{"formula": "a 5-layer stack of WS2 in AbA BcB CbC AcA CaC stacking", "case": "sites lettered from the bottom, anions in capitals", "xc": "r²SCAN+rVV10", "remark": "not checked against measurements", "interlayer adhesion energy per interface [meV Å⁻²]": 22.53, "Δφ (electrostatic potential in vacuum, above minus below) [mV]": 1.2, "2D electric polarization along the upward surface normal [pC/m]": 0.011}
{"formula": "InGaZnO4 (amorphous, low density, 4.75 g/cm³)", "case": "O atom (bonded to 2 In and 2 Zn at 2.05 to 2.21 Å), defect-free, quenched sample 4", "xc": "HSE06 on r²SCAN geometries", "remark": "such values missed their lab check; a learned potential made the glass", "C_Q(¹⁷O) [MHz]": 2.54}
{"formula": "the gas-phase dissociation SiFBr2⁺ → SiBr2 + F⁺", "xc": "ωB97M-V//ωB97X-D3(BJ)", "remark": "not checked against measurements", "fragmentation energy at 0 K [eV]": 14.10}
{"formula": "P21/c Hf0.5Zr0.5O2 with 3.12% of the cations replaced by Ga and 3.12% by Ta", "case": "stress-free, one quasi-random Hf15Zr15GaTaO64 cell", "xc": "r²SCAN+rVV10", "direction-averaged clamped-strain static permittivity": 18.9, "minimum principal static dielectric constant (clamped, constant strain)": 15.5, "intermediate principal value of the clamped static dielectric tensor": 19.7, "largest principal static ε_r at constant strain": 21.4}
{"formula": "short-circuited CoAl(110)/wurtzite GaN(0001)/CoAl(110) capacitor", "case": "8 cation planes thick, CsCl-type CoAl strained to fit the film, abrupt single-domain model", "xc": "PBEsol with a finer k-mesh on r²SCAN+rVV10 geometries", "remark": "the same calculation in HSE06 missed its lab check; sensitive to spin; in GaN, electron barriers came out too high and hole barriers too low", "Schottky barrier for electrons Φ_Bn (P away from the contact) [eV]": 0.40, "φ_Bn at the interface where P points from the film into the electrode [eV]": 1.14, "E_F − E_V at the interface that the polarisation points away from [eV]": 1.50, "p-type SBH (polarization into the interface) [eV]": 0.76}
{"formula": "cubic AlAs", "case": "Co interstitial defect", "xc": "r²SCAN with HSE06 band edges", "remark": "a lower state may be missing; a charge may not be stable", "no-phonon line energy for hole trapping by the defect in charge state 0 [eV]": 1.83, "relaxation energy for hole capture in charge state 0 [eV]": 0.62, "full width at half maximum of the emission band at 300 K for hole capture at charge 0 [eV]": 0.44}
{"formula": "4H-SiC", "sg": "P63mc", "case": "Y on Si's site, 4H polytype, charge -1, on the Si site with 4 C at 1.88 to 1.89 Å", "xc": "r2SCAN", "remark": "such values missed their lab check; the frozen core may make Si's shifts 10 to 20% too large", "mean initial-state Si 2p binding energy shift of 9 atoms at 3.1 Å from the defect centre, relative to the pristine crystal [eV]": -0.51, "initial-state Si 2p BE shift vs. pristine bulk (one atom, 3.2 Å from defect center) [eV]": -0.46}
{"formula": "fluorine interstitial (F_i) in a-In-Ga-Zn-O with In:Ga:Zn = 3:2:1", "case": "at a site where it rests at charge -1 as a fluoride ion, with F bonded to Ga at 2.04 Å, In at 2.21 Å, Fermi level at the conduction band minimum, against ½F2", "xc": "r2SCAN", "remark": "a learned potential made the glass; not checked against measurements; one site in one model", "E_f (q = -1) [eV]": -3.06}